First-principles data

formula, space group, system, theory, remark, smallest-magnitude principal value of the ¹⁷⁷Hf hyperfine tensor [MHz], ¹⁷⁷Hf principal hyperfine coupling constant (middle by magnitude) [MHz], principal component of A(¹⁷⁷Hf) with the largest absolute value [MHz]
monoclinic HfO2, P21/c, "La atom occupying a Hf lattice site, charge +2, spin 3/2, about C1 symmetry, nucleus: Hf with 7 O at 2.00 to 2.31 Å, 7.45 Å from the atom with the most spin", HSE06, "a lower, rearranged state exists; the isotropic part lacks core polarization", -7.21, -8.03, -8.76